Computed values

Compound & Symmetry & System & Functional & Remark & Work function φ [eV] & experiment \\
\hline
CoSi & P213 & (310) surface, outer planes as cut: Si/Co/Si/Co at depths of 0.0/0.1/0.4/0.6 Å & rev-vdW-DF2 & not checked against measurements & 4.80 & CoSi (P213): work function = 4.87 eV (polycrystal) \\